Relaxed structures from a DFT study of an As vacancy near the interface of Al2O3 on In0.5Ga0.5As(110)

They can include metastable forms and reference structures, such as a clean host or a free molecule. Learned potentials proposed many of the starting structures, and made any amorphous part.

A periodic cell (Al60As53Ga30H4In24O90, net moment 1 μB), relaxed in r2SCAN:
261
Lattice="11.849 0 0 0 12.4576 0 0.4713 -0.3127 30.4117" pbc="T T T"
As 1.652 4.134 0.114
As 1.628 8.235 0.174
As 7.353 8.265 0.175
As 1.633 12.436 0.29
As 7.814 4.153 0.431
Ga 3.096 6.196 0.473
Ga 9.064 1.908 0.651
Ga 8.89 6.463 0.669
Ga 8.931 10.029 0.731
Ga 2.773 2.1 0.807
Ga 2.74 10.299 0.8
As 7.725 12.281 0.791
H 8.537 12.298 2.07
In 0.227 4.135 2.334
In 0.283 8.22 2.434
In 6.115 4.173 2.498
In 6.056 8.21 2.465
In 0.169 12.353 2.479
As 10.496 2.032 2.616
As 4.463 2.116 2.56
As 4.425 6.168 2.576
As 10.442 6.203 2.554
As 10.449 10.236 2.637
As 4.402 10.257 2.602
In 5.846 12.395 2.691
Ga 9.015 2.018 4.638
Ga 3.066 2.054 4.626
As 1.695 4.119 4.556
As 7.677 4.105 4.61
Ga 9.052 6.18 4.64
As 1.73 8.219 4.63
As 7.636 8.228 4.582
As 1.731 12.393 4.604
As 7.623 12.392 4.649
Ga 3.123 6.156 4.663
Ga 3.071 10.303 4.694
Ga 8.998 10.299 4.654
In 0.118 -0.066 6.674
As 4.459 2.017 6.659
As 10.384 2.014 6.704
In 0.15 4.082 6.681
In 6.077 4.081 6.702
As 4.461 6.144 6.73
As 10.376 6.153 6.74
In 0.108 8.245 6.702
In 6.047 8.23 6.681
As 4.468 10.323 6.723
As 10.339 10.331 6.729
In 6.066 -0.046 6.752
As 1.721 -0.075 8.754
Ga 3.21 1.938 8.805
Ga 9 2.027 8.763
As 1.766 4.024 8.778
As 7.611 4.069 8.834
Ga 3.083 6.126 8.793
Ga 8.988 6.153 8.819
As 1.743 8.232 8.771
As 7.645 8.249 8.771
Ga 3.097 10.323 8.792
Ga 8.962 10.362 8.8
As 7.585 0.002 8.878
In 11.961 -0.01 10.817
In 5.812 0.567 10.825
In 11.976 4.054 10.825
As 4.527 6.004 10.802
In 6.019 8.248 10.829
In 11.974 8.264 10.834
As 10.361 10.351 10.832
As 4.57 10.527 10.769
As 10.329 2.032 10.886
In 5.945 3.644 10.9
As 10.394 6.161 10.881
Ga 3.172 6.183 12.837
Ga 3.234 10.337 12.813
Ga 8.855 10.4 12.792
As 1.774 -0.084 12.897
As 7.496 0.045 12.902
As 1.777 4.105 12.914
Ga 8.981 6.166 12.926
As 7.607 8.241 12.924
As 1.802 8.275 12.859
Ga 8.957 2.036 12.989
As 7.585 4.106 12.981
Ga 2.888 2.011 13.447
As 10.245 10.299 14.8
In 11.846 -0.112 14.867
In 11.968 8.347 14.888
As 4.581 10.402 14.872
As 10.456 2.048 14.98
In 12.034 4.107 15.036
As 4.384 6.178 14.978
As 10.441 6.192 14.969
In 6.018 8.226 15.026
In 6.035 4.123 15.118
In 6.288 -0.03 15.261
As 4.499 2.01 15.286
Ga 2.614 6.475 16.68
Ga 3.026 10.328 16.733
As 1.599 -0.08 16.931
Ga 8.937 10.271 16.902
As 7.938 3.84 16.988
Ga 9.039 6.031 17.001
Ga 2.776 2.049 17.083
As 1.373 8.507 17.122
As 7.586 8.068 17.157
Ga 9.613 1.765 17.317
As 1.494 4.281 17.321
As 7.82 -0.021 17.423
H 3.984 10.449 17.986
H 7.187 4.01 18.297
O 3.576 6.638 18.326
O 10.333 9.988 18.275
O 10.829 2.819 18.462
O 3.392 1.442 18.924
O 9.979 5.543 18.862
O 10.465 0.487 19.033
O 4.975 4.055 19.139
Al 11.344 4.438 19.105
Al 10.978 11.343 19.198
Al 2.095 0.128 19.302
Al 3.783 5.276 19.396
Al 3.858 7.839 19.579
Al 7.038 8.434 19.608
O 5.159 9.018 19.571
Al 9.737 9.097 19.711
O 8.043 9.866 19.673
O 0.784 11.175 19.735
O 8.76 7.655 19.876
Al 11.166 1.819 19.973
Al 4.022 2.678 20.011
O 6.26 11.558 20.065
O 2.771 4.076 20.238
O 1.102 1.353 20.285
Al 8.998 6.021 20.256
O 2.29 8.355 20.346
Al 4.85 10.603 20.326
O 3.191 11.268 20.252
O 5.93 2.288 20.418
Al 6.242 4.006 20.393
O 0.703 5.689 20.413
O 7.344 5.379 20.537
O 4.515 6.488 20.521
Al 1.876 10.096 20.538
O 10.937 3.599 20.75
O 11.285 8.537 20.654
Al 6.306 0.663 20.766
O 10.064 10.738 20.754
Al 8.093 11.187 20.76
Al 0.779 7.384 20.898
O 8.039 0.514 21.108
O 6.689 7.937 21.384
Al 1.654 4.603 21.503
Al 5.931 6.31 21.607
O 10.662 1.18 21.693
O 3.543 2.141 21.692
Al 1.853 1.775 21.814
O 5.44 4.488 21.918
O 9.82 5.922 21.879
Al 11.169 9.942 21.968
O 5.231 0.399 22.082
O 4.968 10.171 22.1
Al 9.003 1.394 22.236
O 1.179 9.954 22.155
Al 10.203 4.189 22.256
O 7.751 10.47 22.389
O 1.131 3.191 22.536
Al 6.447 9.241 22.544
O 8.736 3.129 22.611
O 2.618 5.43 22.723
O 0.562 7.068 22.71
O 1.41 0.485 22.972
Al 4.816 1.959 23.011
Al 10.621 7.14 23.01
Al 11.461 0.409 23.067
O 5.19 6.585 23.175
O 10.409 8.868 23.17
Al 4.748 11.589 23.24
Al 4.319 5.017 23.346
O 11.024 11.229 23.295
O 8.93 0.421 23.716
O 11.122 4.376 23.738
Al 1.956 9.653 23.718
O 2.884 8.171 23.825
O 6.445 1.948 23.896
Al 1.956 6.61 23.921
Al 7.948 11.367 23.948
Al 7.586 3.287 24.116
O 4.271 3.407 24.059
O 3.202 10.879 24.14
O 4.084 0.719 24.169
O 6.128 8.729 24.179
O 6.249 11.669 24.19
Al 0.46 2.984 24.321
O 11.173 1.546 24.378
Al 4.52 7.643 24.407
Al 2.339 0.554 24.502
O 10.122 6.709 24.634
Al 10.704 10.021 24.594
O 6.921 4.747 24.651
O 3.591 6.019 24.916
O 0.685 9.665 24.909
O 2.058 2.228 24.97
O 8.849 10.249 24.954
Al 9.493 1.261 25.238
Al 5.992 0.641 25.286
Al 11.228 5.328 25.279
O 8.813 2.905 25.352
O 0.9 6.392 25.396
Al 3.688 2.784 25.595
O 12.088 3.833 25.879
Al 6.548 8.51 25.899
O 7.716 0.451 25.966
Al 3.323 11.019 25.98
O 2.049 -0.212 26.053
O 7.518 7.012 26.07
O 4.813 8.177 26.128
Al 9.268 7.03 26.166
O 5.019 1.801 26.345
Al 6.847 5.309 26.283
O 4.931 11.47 26.311
O 10.763 10.317 26.363
Al 3.774 5.605 26.649
O 2.986 3.983 26.752
O 10.187 5.642 26.772
O 2.514 9.702 26.825
Al 0.644 9.945 26.768
Al 8.977 10.096 26.787
O 10.08 1.406 26.886
O 7.129 9.819 26.926
O 5.369 5.434 27.073
Al 1.175 6.819 27.146
Al 8.981 3.048 27.156
Al 1.318 3.666 27.287
O 9.445 8.37 27.292
O 2.894 6.959 27.436
O 7.731 4.311 27.48
Al 3.731 8.561 27.525
O 12.14 8.277 27.582
Al 7.922 0.338 27.735
Al 5.754 10.735 27.7
Al 1.756 0.307 27.843
O 0.94 1.962 27.825
O 0.733 5.277 27.956
O 0.488 11.447 27.96
O 9.074 11.46 27.983
Al 4.965 1.218 28.093
O 3.397 0.559 28.242
Al 11.082 1.846 28.247
O 6.281 -0.121 28.305
O 8.03 1.992 28.27
O 10.402 3.498 28.316
Al 10.848 5.204 28.362
O 4.73 9.585 28.486
Al 10.661 8.25 28.63
Al 10.72 11.474 28.798
Al 6.948 3.329 28.858
O 5.424 2.583 29.032
O 10.508 6.604 29.358
O 10.696 0.701 29.508
O 10.582 9.807 29.497
H 4.646 5.895 29.744

A periodic cell (Al60As53Ga30H4In24O90, net moment 1 μB), relaxed in r2SCAN:
261
Lattice="11.849 0 0 0 12.4576 0 0.4713 -0.3127 30.4117" pbc="T T T"
As 1.646 4.139 0.137
As 1.629 8.243 0.192
As 7.361 8.286 0.183
As 1.622 12.428 0.32
As 7.825 4.175 0.441
Ga 3.093 6.2 0.488
Ga 9.075 1.929 0.654
Ga 8.903 6.485 0.665
Ga 8.938 10.055 0.733
Ga 2.749 2.095 0.829
Ga 2.738 10.302 0.834
As 7.733 12.304 0.822
H 8.542 12.319 2.103
In 0.216 4.136 2.348
In 0.281 8.23 2.447
In 6.118 4.18 2.501
In 6.064 8.217 2.475
In 0.159 12.356 2.505
As 10.486 2.036 2.642
As 4.463 2.119 2.571
As 4.429 6.174 2.587
As 10.441 6.213 2.561
As 4.405 10.259 2.63
As 10.44 10.242 2.657
In 5.847 12.398 2.723
Ga 3.048 2.046 4.613
As 1.683 4.115 4.573
As 7.67 4.099 4.621
Ga 9.041 6.184 4.638
As 1.727 8.222 4.642
As 7.633 8.235 4.601
As 1.723 12.384 4.634
Ga 9.004 2.007 4.665
Ga 3.115 6.155 4.664
Ga 3.075 10.297 4.721
Ga 8.997 10.308 4.681
As 7.599 12.392 4.706
As 4.491 2.006 6.638
As 10.35 1.983 6.745
In 6.088 4.109 6.728
In 11.926 4.078 6.657
As 4.452 6.145 6.728
As 10.358 6.17 6.736
In 0.107 8.249 6.712
In 6.057 8.221 6.713
In 11.948 12.374 6.698
As 4.461 10.306 6.761
As 10.318 10.322 6.771
In 6.086 12.362 6.86
Ga 2.814 2.013 8.372
Ga 8.961 1.954 8.822
As 7.638 4.043 8.831
As 1.659 4.095 8.796
Ga 3.101 6.147 8.795
Ga 8.992 6.129 8.829
As 1.722 8.23 8.786
As 7.637 8.221 8.807
Ga 8.912 10.365 8.846
As 1.698 12.36 8.825
Ga 3.13 10.293 8.854
As 7.488 -0.023 9.053
In 5.924 3.63 10.839
As 4.51 5.969 10.803
In 11.941 -0.084 10.942
As 10.302 1.955 10.935
As 10.375 6.087 10.89
In 5.999 8.205 10.865
In 11.947 8.2 10.854
As 10.333 10.287 10.851
As 4.535 10.462 10.877
In 11.959 3.974 10.954
In 5.636 0.561 11.133
Ga 3.12 6.022 12.83
Ga 8.82 10.317 12.818
As 1.876 3.877 12.906
Ga 8.905 6.038 12.904
As 1.768 8.123 12.867
Ga 3.153 10.202 12.914
As 7.451 -0.06 13.015
Ga 3.297 1.744 13.032
Ga 8.928 1.928 13.049
As 7.514 3.975 12.975
As 7.579 8.149 12.952
As 1.753 12.239 12.977
In 11.8 8.151 14.767
As 10.219 10.213 14.803
As 10.363 5.979 14.908
In 11.866 12.226 14.939
As 10.477 1.938 15.004
In 0.246 3.968 14.992
As 4.363 6.064 14.961
As 4.5 10.243 15.037
In 6.002 8.11 15.071
As 4.479 1.892 15.243
In 6.001 3.998 15.153
In 6.219 -0.122 15.388
Ga 2.561 6.325 16.637
Ga 2.762 9.924 16.754
Ga 8.956 10.218 16.917
As 7.934 3.776 16.998
Ga 9.031 5.968 17.009
As 1.066 8.182 17.047
As 1.678 12.206 16.983
Ga 2.825 1.943 17.055
As 7.606 8.016 17.179
Ga 9.618 1.728 17.334
As 1.496 4.147 17.311
As 7.853 -0.085 17.462
O 3.549 6.657 18.24
H 3.482 9.467 18.2
H 7.187 3.89 18.314
O 10.381 9.992 18.28
O 10.801 2.826 18.473
O 9.983 5.544 18.848
O 3.422 1.452 18.939
O 10.51 0.494 19.019
O 4.987 4.11 19.116
Al 11.348 4.441 19.096
Al 11.031 11.353 19.192
Al 2.133 0.14 19.329
Al 3.819 5.366 19.383
Al 3.869 7.997 19.363
Al 7.082 8.47 19.624
O 5.276 9.092 19.578
Al 9.777 9.127 19.727
O 8.091 9.9 19.681
O 0.821 11.195 19.786
O 8.805 7.687 19.875
Al 11.185 1.835 19.971
Al 4.032 2.738 19.989
O 6.306 11.608 20.088
O 2.804 4.147 20.223
Al 9.017 6.05 20.246
O 3.259 11.267 20.22
O 1.127 1.381 20.282
O 2.3 8.373 20.305
O 5.947 2.346 20.428
Al 6.255 4.066 20.365
O 0.708 5.717 20.402
O 4.56 6.635 20.406
Al 4.922 10.629 20.383
O 7.363 5.425 20.511
Al 1.934 10.104 20.543
O 10.963 3.622 20.749
O 11.311 8.568 20.674
Al 6.337 0.721 20.773
O 10.105 10.777 20.757
Al 8.131 11.237 20.751
Al 0.812 7.414 20.873
O 8.072 0.57 21.112
O 6.754 7.98 21.403
Al 1.678 4.65 21.487
Al 5.911 6.395 21.553
O 10.69 1.21 21.692
O 3.566 2.191 21.679
Al 1.879 1.821 21.805
O 5.422 4.579 21.867
O 9.846 5.959 21.87
Al 11.216 9.984 21.968
O 5.255 0.44 22.085
O 5.013 10.207 22.141
Al 9.035 1.442 22.241
Al 10.234 4.232 22.246
O 1.229 9.986 22.162
O 7.788 10.523 22.393
O 1.159 3.237 22.527
O 8.769 3.175 22.618
Al 6.503 9.275 22.561
O 2.637 5.477 22.714
O 0.59 7.105 22.7
O 1.444 0.532 22.97
Al 4.839 2.006 22.997
Al 10.649 7.187 22.992
Al 11.496 0.451 23.064
O 5.185 6.655 23.135
O 10.447 8.916 23.178
Al 4.34 5.074 23.32
O 11.065 11.272 23.3
Al 4.785 11.637 23.259
O 8.96 0.471 23.723
O 11.152 4.419 23.73
Al 1.987 9.699 23.728
O 2.908 8.218 23.843
O 6.473 2.004 23.89
Al 1.978 6.658 23.908
Al 7.981 11.416 23.947
O 4.302 3.46 24.039
Al 7.62 3.339 24.115
O 3.229 10.932 24.148
O 4.115 0.773 24.171
O 6.173 8.761 24.193
O 6.284 11.724 24.207
Al 0.49 3.032 24.308
O 11.206 1.592 24.374
Al 4.549 7.689 24.401
Al 2.372 0.602 24.498
O 10.148 6.751 24.622
Al 10.736 10.068 24.598
O 6.94 4.792 24.654
O 3.629 6.061 24.909
O 0.716 9.716 24.921
O 2.087 2.277 24.965
O 8.881 10.303 24.96
Al 9.531 1.314 25.238
Al 6.032 0.713 25.279
Al 11.254 5.374 25.267
O 8.845 2.956 25.355
O 0.929 6.435 25.392
Al 3.719 2.837 25.578
O 12.111 3.877 25.87
Al 6.575 8.545 25.911
O 7.741 0.514 25.975
Al 3.345 11.061 25.985
O 2.08 -0.159 26.054
O 7.547 7.049 26.081
O 4.838 8.219 26.128
Al 9.297 7.072 26.157
O 5.038 1.846 26.346
Al 6.871 5.35 26.289
O 4.948 11.506 26.326
O 10.79 10.359 26.374
Al 3.804 5.652 26.641
O 3.014 4.029 26.743
O 10.22 5.688 26.767
O 2.538 9.749 26.838
Al 0.67 9.985 26.775
Al 9.003 10.139 26.789
O 10.113 1.454 26.889
O 7.156 9.859 26.935
O 5.395 5.479 27.085
Al 1.203 6.858 27.14
Al 9.006 3.088 27.16
Al 1.345 3.708 27.266
O 9.471 8.41 27.291
O 2.92 7.002 27.436
O 7.753 4.347 27.485
Al 3.759 8.603 27.522
O 12.168 8.315 27.589
Al 7.939 0.379 27.739
Al 5.777 10.771 27.707
Al 1.778 0.359 27.825
O 0.963 2.011 27.826
O 0.764 5.314 27.955
O 0.514 11.498 27.965
O 9.096 11.505 27.988
Al 4.979 1.254 28.093
O 6.301 -0.082 28.313
O 3.408 0.606 28.275
Al 11.106 1.893 28.256
O 8.062 2.03 28.282
O 10.423 3.544 28.324
Al 10.878 5.247 28.356
O 4.759 9.614 28.495
Al 10.684 8.288 28.629
Al 10.742 11.516 28.799
Al 6.969 3.363 28.857
O 5.446 2.618 29.032
O 10.526 6.64 29.361
O 10.711 0.745 29.516
O 10.597 9.845 29.503
H 4.639 5.895 29.757

A periodic cell (Al60As53Ga30H4In24O90, charge +1), relaxed in r2SCAN:
261
Lattice="11.849 0 0 0 12.4576 0 0.4713 -0.3127 30.4117" pbc="T T T"
As 1.662 4.141 0.11
As 1.634 8.233 0.171
As 7.354 8.27 0.172
As 1.638 12.432 0.291
As 7.819 4.154 0.425
Ga 3.106 6.2 0.467
Ga 9.069 1.909 0.634
Ga 8.893 6.465 0.655
Ga 8.933 10.033 0.723
Ga 2.775 2.1 0.792
Ga 2.749 10.297 0.784
As 7.732 12.285 0.796
H 8.547 12.304 2.074
In 0.227 4.136 2.315
In 0.286 8.223 2.421
As 4.476 2.12 2.55
In 6.128 4.18 2.487
As 10.447 6.207 2.544
In 6.067 8.216 2.459
In 0.171 12.356 2.467
As 10.498 2.035 2.609
As 4.44 6.172 2.571
As 10.454 10.24 2.632
As 4.412 10.259 2.591
In 5.854 12.396 2.685
As 1.703 4.127 4.542
Ga 9.022 2.021 4.625
Ga 3.062 2.056 4.581
As 7.686 4.109 4.606
Ga 3.134 6.164 4.643
Ga 9.059 6.188 4.621
As 1.74 8.221 4.617
As 7.652 8.239 4.575
Ga 9.014 10.311 4.648
As 1.738 12.395 4.597
Ga 3.08 10.303 4.67
As 7.624 12.401 4.655
As 4.511 2.031 6.611
In 0.111 4.107 6.623
In 0.116 -0.067 6.651
As 10.388 2.014 6.697
In 6.111 4.131 6.71
As 4.473 6.164 6.714
As 10.368 6.178 6.733
In 0.135 8.246 6.69
In 6.08 8.236 6.678
As 4.48 10.318 6.703
As 10.359 10.323 6.727
In 6.091 12.378 6.774
Ga 2.834 2.035 8.337
As 1.72 -0.073 8.775
Ga 9.011 2.025 8.756
As 1.698 4.126 8.772
As 7.622 4.062 8.846
Ga 8.999 6.147 8.825
Ga 3.138 6.178 8.786
As 7.662 8.245 8.777
As 1.756 8.258 8.771
Ga 3.156 10.324 8.781
Ga 8.993 10.349 8.803
As 7.62 -0.015 8.885
As 4.543 5.979 10.804
In 6.035 8.225 10.837
In 11.996 8.254 10.845
As 10.387 10.341 10.834
As 4.587 10.509 10.782
In 11.956 0.003 10.866
In 5.927 0.47 10.904
As 10.314 2.022 10.895
In 5.923 3.579 10.875
In 11.954 4.036 10.883
As 10.402 6.159 10.881
Ga 3.185 6.17 12.843
Ga 3.24 10.32 12.827
Ga 8.887 10.365 12.804
As 1.782 -0.101 12.914
As 1.79 4.091 12.925
Ga 8.967 6.138 12.918
As 7.612 8.223 12.931
As 1.814 8.257 12.866
As 7.546 0.012 12.967
Ga 8.965 2.03 13.022
As 7.56 4.072 12.957
Ga 2.894 1.994 13.465
As 10.256 10.277 14.812
In 11.847 -0.131 14.887
In 11.957 8.309 14.883
As 4.576 10.38 14.885
As 10.466 2.035 14.998
In 12.037 4.097 15.05
As 4.393 6.162 14.981
As 10.421 6.162 14.957
In 6.024 8.211 15.039
In 6.047 4.111 15.125
In 6.271 -0.051 15.299
As 4.505 2.002 15.294
Ga 2.618 6.46 16.684
Ga 2.999 10.293 16.733
As 1.611 -0.09 16.932
Ga 8.936 10.257 16.911
As 7.944 3.823 16.988
Ga 9.035 6.017 17.011
Ga 2.777 2.046 17.091
As 1.348 8.472 17.115
As 7.589 8.06 17.164
Ga 9.634 1.737 17.348
As 1.499 4.273 17.323
As 7.824 -0.037 17.435
H 3.948 10.377 17.991
H 7.156 4.008 18.27
O 3.58 6.641 18.327
O 10.334 9.99 18.278
O 10.839 2.826 18.468
O 3.39 1.446 18.923
O 9.976 5.545 18.859
O 10.472 0.496 19.019
O 4.978 4.059 19.142
Al 11.346 4.447 19.119
Al 10.976 11.346 19.203
Al 2.095 0.128 19.309
Al 3.79 5.282 19.404
Al 3.86 7.846 19.581
Al 7.038 8.438 19.619
O 5.163 9.023 19.577
Al 9.737 9.099 19.716
O 8.045 9.87 19.676
O 0.784 11.179 19.733
O 8.759 7.657 19.872
Al 11.169 1.826 19.981
Al 4.021 2.682 20.012
O 6.258 11.561 20.069
O 2.77 4.082 20.236
O 1.102 1.355 20.286
Al 8.994 6.023 20.257
O 2.285 8.358 20.338
Al 4.851 10.605 20.34
O 3.192 11.269 20.25
O 5.927 2.289 20.419
Al 6.241 4.007 20.402
O 0.695 5.687 20.408
O 7.343 5.38 20.535
O 4.516 6.497 20.525
Al 1.874 10.099 20.541
O 11.281 8.54 20.656
Al 6.304 0.666 20.774
O 10.93 3.602 20.755
O 10.065 10.746 20.755
Al 8.089 11.19 20.766
Al 0.774 7.385 20.895
O 8.038 0.518 21.109
O 6.692 7.939 21.391
Al 1.654 4.607 21.505
Al 5.931 6.314 21.613
O 10.659 1.178 21.69
O 3.541 2.144 21.692
Al 1.852 1.778 21.816
O 5.439 4.493 21.922
O 9.816 5.927 21.878
Al 11.167 9.947 21.973
O 5.226 0.4 22.087
O 4.967 10.172 22.108
Al 9 1.397 22.239
O 1.176 9.958 22.155
Al 10.195 4.194 22.259
O 7.749 10.474 22.395
O 1.129 3.195 22.535
O 8.731 3.132 22.614
Al 6.447 9.243 22.552
O 2.617 5.435 22.722
O 0.558 7.069 22.706
O 1.408 0.489 22.974
Al 4.812 1.962 23.014
Al 10.617 7.144 23.01
Al 11.459 0.412 23.068
O 5.188 6.59 23.179
O 10.407 8.873 23.173
Al 4.745 11.591 23.247
O 11.021 11.233 23.299
Al 4.318 5.022 23.351
O 8.926 0.425 23.719
O 11.119 4.381 23.737
Al 1.952 9.656 23.72
O 2.88 8.175 23.828
O 6.441 1.952 23.899
Al 1.953 6.614 23.921
Al 7.943 11.371 23.954
Al 7.581 3.291 24.119
O 4.266 3.41 24.06
O 3.198 10.882 24.142
O 4.081 0.724 24.175
O 6.125 8.732 24.186
O 6.244 11.671 24.199
Al 0.456 2.989 24.32
O 11.169 1.552 24.376
Al 4.516 7.648 24.411
Al 2.337 0.561 24.502
O 10.116 6.713 24.633
Al 10.7 10.027 24.6
O 6.913 4.75 24.655
O 3.588 6.023 24.919
O 0.681 9.671 24.914
O 2.052 2.234 24.973
O 8.846 10.254 24.96
Al 9.491 1.267 25.238
Al 5.99 0.65 25.288
Al 11.222 5.333 25.278
O 8.809 2.91 25.355
O 0.895 6.396 25.396
Al 3.685 2.788 25.597
O 12.079 3.838 25.878
Al 6.543 8.513 25.905
O 7.71 0.455 25.97
Al 3.319 11.018 25.979
O 2.049 -0.207 26.054
O 7.512 7.014 26.075
O 4.808 8.182 26.133
Al 9.262 7.034 26.166
Al 6.841 5.313 26.287
O 4.922 11.472 26.322
O 5.015 1.805 26.351
O 10.759 10.322 26.373
Al 3.771 5.61 26.652
O 2.983 3.987 26.754
O 10.183 5.647 26.772
O 2.509 9.706 26.83
Al 0.642 9.948 26.771
Al 8.97 10.099 26.791
O 10.076 1.408 26.888
O 7.123 9.821 26.935
O 5.364 5.436 27.084
Al 1.173 6.821 27.144
Al 8.974 3.05 27.158
Al 1.314 3.671 27.277
O 9.44 8.372 27.295
O 2.89 6.962 27.442
O 7.723 4.312 27.484
Al 3.726 8.565 27.528
O 12.139 8.279 27.586
Al 7.913 0.339 27.737
Al 5.746 10.736 27.708
Al 1.753 0.318 27.829
O 0.936 1.971 27.826
O 0.73 5.279 27.958
O 0.488 11.458 27.964
O 9.067 11.464 27.989
Al 4.959 1.219 28.097
Al 11.079 1.853 28.244
O 6.274 -0.12 28.314
O 3.385 0.575 28.26
O 8.025 1.993 28.276
O 10.395 3.502 28.321
Al 10.845 5.207 28.358
O 4.72 9.587 28.5
Al 10.658 8.253 28.626
Al 10.716 11.48 28.791
Al 6.939 3.329 28.856
O 5.418 2.579 29.049
O 10.505 6.605 29.361
O 10.692 0.709 29.511
O 10.582 9.812 29.499
H 4.664 5.897 29.748
